Computed values

CsBaTi5NbBi4Sb4 in Fmm2 / r2SCAN+rVV10 / cell volume per atom 26.2 Å3/atom
orthorhombic Ta5GaSi3 in #62 / r2SCAN / cell volume per atom 15.8 Å3/atom